Formula; System; Theory; Remark; 0 K bond dissociation energy [eV]
gas-phase dissociation GeMe2(OH)2 → GeMe(OH)2 + CH3; -; ωB97M-V//ωB97X-D3(BJ); not checked against measurements; 3.42
the gas-phase dissociation PbBr → Pb + Br; -; r2SCAN-D4//ωB97X-D3(BJ); "not checked against measurements; an atom's spin-orbit lowering may be too small"; 2.94
AlHI2 → AlHI + I (gas phase); -; r2SCAN-D4//ωB97X-D3(BJ); not checked against measurements; 3.39
gas-phase dissociation nPrNH2 → C2H5 + CH2NH2; parent molecule: propylamine; ωB97M-V//ωB97X-D3(BJ); not checked against measurements; 3.40
the gas-phase dissociation RhCp(CNMe) → RhCp + CNMe; CNMe: methyl isocyanide; ωB97M-V//ωB97X-D3(BJ); "not checked against measurements; far from the other functionals; a ground state's spin is unsure"; 1.67
LaF3 → LaF2 + F (gas phase); -; ωB97M-V//ωB97X-D3(BJ); not checked against measurements; 6.74
GeF(OH) → Ge(OH) + F (gas phase); -; PBE0-D3(BJ)//ωB97X-D3(BJ); not checked against measurements; 5.53
loss of NH2 from P(NH2)3 to give P(NH2)2 in the gas phase; -; r2SCAN-D4//ωB97X-D3(BJ); not checked against measurements; 3.25